r2SCAN predicts that off-center Cl on the Ta site in Ta2Si (space group I4/mcm, #140) has a relaxation volume (192-site supercell) of 4.4 Å³, a distance from the defect atom to the nearest Ta atom of 2.40 Å, a displacement of the Cl defect atom from the center of its site of 1.04 Å and a Bader charge of the Cl defect atom of -0.87 e.
r2SCAN predicts that a chromium-for-gallium substitution in beta-Ga2O3 (space group C2/m, #12) (in its lowest form at each charge) (remark: not checked against measurements) has a relaxation volume (charge +2, Fermi level at the valence band top) of 0.8 Å³ and a relaxation volume (charge +2, Fermi level at the conduction band bottom) of 15.3 Å³.
r2SCAN predicts that a phosphorus-for-silicon substitution in zircon (ZrSiO4) (in its lowest form at each charge) (remark: not checked against measurements) has a relaxation volume (charge -1, Fermi level at the valence band top) of 5.2 Å³, a relaxation volume (charge -1, Fermi level at the conduction band bottom) of 0.8 Å³, a slope of the formation energy with tensile biaxial strain in the (001) plane (charge -1, Fermi level at the valence band top) of -19 meV/%, a slope of the formation energy with tensile strain under uniaxial stress along [100] (charge -1, Fermi level at the valence band top, minimum over orientations) of -12 meV/% and a slope of the formation energy with tensile strain under uniaxial stress along [100] (charge -1, Fermi level at the valence band top, maximum over orientations) of -6 meV/%.
PBEsol gives an iron-for-aluminum substitution in L12 Al3Sc (remark: not checked against measurements) a relaxation volume of -5.0 Å³, a local moment on the solute of 1.8 μB, a change in the total moment from the defect of 1.6 μB, a slope of the formation energy with tensile biaxial strain in the (001) plane (minimum over orientations) of 43 meV/%, a slope of the formation energy with tensile biaxial strain in the (001) plane (maximum over orientations) of 48 meV/% and a slope of the formation energy with tensile strain under uniaxial stress along [100] (minimum over orientations) of 15 meV/%.
r2SCAN predicts that a silicon-for-zirconium substitution paired with an oxygen monovacancy in m-ZrO2 (in its lowest form at each charge) (remark: not checked against measurements) has a relaxation volume (charge -1, Fermi level at the valence band top) of 4.7 Å³ and a relaxation volume (charge -1, Fermi level at the conduction band bottom) of 4.6 Å³.
r2SCAN predicts that an oxygen monovacancy in rock-salt MgO (in its lowest form at each charge) (remark: not checked against measurements) has a relaxation volume (charge +2, Fermi level at the valence band top) of 6.5 Å³, a relaxation volume (charge +2, Fermi level at the conduction band bottom) of 26.1 Å³, a slope of the formation energy with tensile biaxial strain in the (001) plane (charge +2, Fermi level at the valence band top) of -93 meV/% and a slope of the formation energy with tensile strain under uniaxial stress along [110] (charge +2, Fermi level at the valence band top) of -44 meV/%.
r2SCAN predicts that interstitial silicon in Ni2Si (space group Pnma, #62) (remark: a host atom left its site as it relaxed; may depend on the cell's size) has a relaxation volume (192-site supercell) of 18.3 Å³, a distance from the defect atom to the nearest Ni atom of 2.04 Å and a Bader charge of the Si defect atom of 0.91 e.
HSE06 gives N on O's site next to interstitial H in alpha-Al2O3 (space group R-3c) (in its lowest form at each charge) (remark: not checked against measurements) a relaxation volume (charge +1, Fermi level at the valence band top) of 4.7 Å³ and a relaxation volume (charge +1, Fermi level at the conduction band bottom) of 12.9 Å³.
HSE06 predicts that P on Ge's site in diamond-cubic Ge (space group Fd-3m) (in its lowest form at each charge) has a relaxation volume (charge +1, Fermi level at the valence band top) of -3.6 Å³, a relaxation volume (charge +1, Fermi level at the conduction band bottom) of 4.5 Å³, a slope of the formation energy with tensile biaxial strain in the (001) plane (charge +1, Fermi level at the valence band top) of 21 meV/% and a slope of the formation energy with tensile strain under uniaxial stress along [110] (charge +1, Fermi level at the valence band top) of 10 meV/%.
r2SCAN gives Pd on Si's site in Pd2Si (space group P-62m) (site of multiplicity 1 and symmetry -62m) (remark: the crystal distorts easily, so it may depend on the cell) a relaxation volume (108-site supercell) of 13.3 Å³ and a Bader charge of the antisite Pd atom of -0.15 e.
DD-r²SCAN gives a selenium-for-oxygen substitution in monoclinic HfO2 (space group P2_1/c, #14) (in its lowest form at each charge) (remark: not checked against measurements) a relaxation volume (charge 0) of 5.5 Å³, a slope of the formation energy with tensile biaxial strain in the (001) plane (charge 0) of -360 meV/% and a slope of the formation energy with tensile strain under uniaxial stress along [100] (charge 0) of -26 meV/%.
HSE06 predicts that interstitial silicon in 4H-SiC (in its lowest form at each charge) (remark: not checked against measurements) has a relaxation volume (charge 0) of 15.1 Å³, a slope of the formation energy with tensile biaxial strain in the (001) plane (charge 0) of -247 meV/%, a slope of the formation energy with tensile strain under uniaxial stress along [100] (charge 0, minimum over orientations) of -138 meV/% and a slope of the formation energy with tensile strain under uniaxial stress along [100] (charge 0, maximum over orientations) of -18 meV/%.
r2SCAN gives the indium interstitial in wurtzite ZnO (in the lowest form on its migration path) (remark: depends on the cell's size; not checked against measurements) a relaxation volume (charge +3, Fermi level at the valence band top) of 26.4 Å³ and a relaxation volume (charge +3, Fermi level at the conduction band bottom) of 31.4 Å³.
r2SCAN gives Ar migration by the interstitial mechanism in NiAl (space group Pm-3m) (at the highest saddle for diffusion in three dimensions, Ar next to 2 Ni and 3 Al, host Al displaced off the lattice sites) (remark: rough, from a coarse k-mesh) a relaxation volume of 29.7 Å³.
r2SCAN predicts that Si vacancy in HfSi2 (space group Cmcm) (the 4c Si site whose nearest neighbor is Si at 2.39 Å) has a relaxation volume (216-site supercell) of -4.9 Å³ and a distance from the vacant site to the nearest Si atom of 2.06 Å.
r2SCAN gives a substitutional gold impurity in Cu (space group Fm-3m, #225) (remark: the same calculation in PBEsol missed its lab check) a relaxation volume of 7.0 Å³, a slope of the formation energy with tensile biaxial strain in the (111) plane of -92 meV/% and a slope of the formation energy with tensile strain under uniaxial stress along [100] of -12 meV/%.